Calculated properties

Task: estimate the PET-OMat-S (machine-learned potential) result for hexagonal Ge3W5 [P6_3/mcm] (remark: without LO-TO splitting).
Answer: ω_max(Γ) 301 1/cm

Task: estimate the PET-OMat-S (machine-learned potential) result for monoclinic In2N3Y [C2/c] (remark: without LO-TO splitting).
Answer: ω_max(Γ) 553 1/cm